Cu₃KNa₂P₂ (R-3m), substitutional Mg on the Na site, 1/8 substitution by optB88-vdW -> calculated width of the largest electronic gap close to E_F 0.240 eV, calculated HOMO-LUMO gap 0.000 eV
O₂Sr (Cmcm), substitutional Rb on the Sr site, 1/12 substitution by mBEEF -> calculated width of the largest electronic gap close to E_F 3.045 eV, calculated HOMO-LUMO gap 0.000 eV